PCl3 [Pnma] by DD-r²SCANH → lowest direct band-to-band transition energy minus band gap in DD-r2SCANH 0.00 eV